Calculated properties

With ωB97M-V/SMD//B3LYP-D4 with no outer waters, we obtain for the aqueous conversion of [Ag(C3H2O4)(H2O)2]⁻ (roughly seesaw, singlet, ligand bound by 2 carboxyl O) to [Ag(C3H2O4)(H2O)]⁻ (trigonal planar, singlet, ligand bound by 2 carboxyl O) (balanced by liquid water; ligand, in any protonation state: malonate) (remark: not checked against measurements) a standard Gibbs free energy change at 25 °C of -4.0 kJ mol⁻¹.
Calculations on the aqueous conversion of [Ge(H2O)4]²⁺ (distorted seesaw, singlet) to [Ge(H2O)5]²⁺ (square pyramidal, singlet) (balanced by liquid water) with ωB97M-V/SMD//B3LYP-D4 with no outer waters (remark: not checked against measurements) yield a standard Gibbs free energy change at 25 °C of 10.6 kJ mol⁻¹.
With r²SCAN-D4/SMD//B3LYP-D4 with no outer waters, we obtain for the aqueous conversion of [In(C2H5O7P2)(OH)(H2O)3]⁻ (octahedral, singlet, ligand bound by 2 phosphoryl O, protonated at alcohol O and phosphoryl O) to [In(C2H6O7P2)(OH)2(H2O)3]⁻ (pentagonal bipyramidal, singlet, ligand bound by 2 phosphoryl O, protonated at alcohol O and phosphoryl O ×2) (balanced by liquid water; ligand, in any protonation state: 1-hydroxyethane-1,1-diphosphonate) (remark: not checked against measurements) a standard Gibbs free energy change at 25 °C of 30.0 kJ mol⁻¹.
Calculations on the aqueous conversion of [Ni(C4H4O6)(H2O)5] (octahedral, triplet, ligand bound by 1 carboxyl O, protonated at alcohol O ×2) to [Ni(C4H4O6)(H2O)3] (octahedral, triplet, ligand bound by 1 alcohol OH and 2 carboxyl O, protonated at alcohol O and coordinated alcohol O) (balanced by liquid water; ligand, in any protonation state: L-tartrate) with PBE0-D3(BJ)/SMD//B3LYP-D4 with no outer waters (remark: not checked against measurements) yield a standard Gibbs free energy change at 25 °C of -6.3 kJ mol⁻¹.
Calculations on the aqueous conversion of [TeO(OH)2(H2O)] (seesaw, singlet) to [Te(OH)4] (seesaw, singlet) (water gained or lost referenced to the liquid) with ωB97M-V/SMD//B3LYP-D4 with no outer waters (remark: not checked against measurements) yield a standard Gibbs free energy change at 25 °C of 0.7 kJ mol⁻¹.
With LC-ωPBE-D3(BJ)/SMD//B3LYP-D4 with no outer waters, we obtain for the transformation of the [AlF$_{2}$(OH)(H$_{2}$O)$_{3}$] octahedron into the [AlF$_{2}$(OH)(H$_{2}$O)$_{2}$] trigonal bipyramid in water (spin multiplicity 1 for both) (water gained or lost referenced to the liquid) (remark: not checked against measurements) a standard Gibbs free energy change at 25 °C of -12.7 kJ mol⁻¹.
With LC-ωPBE-D3(BJ)/SMD//B3LYP-D4 with no outer waters, we obtain for the aqueous conversion of [MoF6(H2O)] (capped trigonal prismatic, singlet) to [MoF6(H2O)2] (dodecahedral, singlet) (water gained or lost referenced to the liquid) (remark: not checked against measurements) a standard Gibbs free energy change at 25 °C of 29.3 kJ mol⁻¹.
Calculations on the aqueous conversion of [RuF(H2O)5]³⁺ (octahedral, triplet) to [RuF(H2O)5]³⁺ (octahedral, singlet) with PBE0-D3(BJ)/SMD//B3LYP-D4 with no outer waters (remark: not checked against measurements) yield a standard Gibbs free energy change at 25 °C of 80.9 kJ mol⁻¹.
With LC-ωPBE-D3(BJ)/SMD//B3LYP-D4 with no outer waters, we obtain for the aqueous conversion of [In(C4H4O6)(H2O)4]⁺ (octahedral, singlet, ligand bound by 1 alcohol O and 1 carboxyl O, protonated at alcohol O and carboxyl O) to [In(C4H4O6)(H2O)3]⁺ (octahedral, singlet, ligand bound by 1 alcohol OH and 2 carboxyl O, protonated at alcohol O and coordinated alcohol O) (balanced by liquid water; ligand, in any protonation state: L-tartrate) (remark: not checked against measurements) a standard Gibbs free energy change at 25 °C of -6.0 kJ mol⁻¹.
With LC-ωPBE-D3(BJ)/SMD//B3LYP-D4 with no outer waters, we obtain for the aqueous conversion of [TaOF3(OH)(H2O)]⁻ (distorted octahedral, singlet) to [TaOF3(OH)]⁻ (square pyramidal, singlet) (water gained or lost referenced to the liquid) (remark: not checked against measurements) a standard Gibbs free energy change at 25 °C of 9.8 kJ mol⁻¹.
With LC-ωPBE-D3(BJ)/SMD//B3LYP-D4 with no outer waters, we obtain for the aqueous conversion of [Fe(C2H3N3)2(H2O)4]³⁺ (octahedral, sextet, ligand bound by 2 ring N, protonated at ring N ×2) to [Fe(C2H3N3)(C2H4N3)(OH)(H2O)3]³⁺ (octahedral, sextet, ligand bound by 2 ring N, protonated at ring N ×3) (balanced by liquid water; ligand, in any protonation state: 1,2,4-triazole) (remark: not checked against measurements) a standard Gibbs free energy change at 25 °C of -11.7 kJ mol⁻¹.
Calculations on the aqueous conversion of [RuF2(OH)3(H2O)]²⁻ (octahedral, doublet) to [RuF2(OH)3]²⁻ (square pyramidal, quartet) (water gained or lost referenced to the liquid) with r²SCAN-D4/SMD//B3LYP-D4 with no outer waters (remark: not checked against measurements) yield a standard Gibbs free energy change at 25 °C of 23.5 kJ mol⁻¹.
Calculations on the aqueous conversion of [Mn(NH3)3(H2O)3]²⁺ (octahedral, sextet) to [Mn(NH3)3(H2O)]²⁺ (tetrahedral, sextet) (water gained or lost referenced to the liquid) with PBE0-D3(BJ)/SMD//B3LYP-D4 with no outer waters (remark: not checked against measurements) yield a standard Gibbs free energy change at 25 °C of 12.9 kJ mol⁻¹.
With LC-ωPBE-D3(BJ)/SMD//B3LYP-D4 with no outer waters, we obtain for the aqueous conversion of [Co(NH3)(OH)(H2O)4]⁺ (octahedral, quartet) to [Co(NH3)(OH)(H2O)2]⁺ (tetrahedral, quartet) (water gained or lost referenced to the liquid) (remark: not checked against measurements; a structure keeps a stray imaginary mode) a standard Gibbs free energy change at 25 °C of -9.0 kJ mol⁻¹.
With LC-ωPBE-D3(BJ)/SMD//B3LYP-D4 with no outer waters, we obtain for the aqueous conversion of [InF2(H2O)4]⁺ (octahedral, singlet) to [InF2(H2O)3]⁺ (trigonal bipyramidal, singlet) (balanced by liquid water) (remark: not checked against measurements; a structure keeps a stray imaginary mode) a standard Gibbs free energy change at 25 °C of 23.2 kJ mol⁻¹.
Calculations on the aqueous conversion of [MoO2(C3H4O3)(OH)(H2O)]⁻ (distorted octahedral, singlet, ligand bound by 1 alcohol O and 1 carboxyl O) to [MoO2(C3H4O3)(OH)]⁻ (trigonal bipyramidal, singlet, ligand bound by 1 alcohol O and 1 carboxyl O) (balanced by liquid water; ligand, in any protonation state: L-lactate) with r²SCAN-D4/SMD//B3LYP-D4 with no outer waters (remark: not checked against measurements) yield a standard Gibbs free energy change at 25 °C of 0.6 kJ mol⁻¹.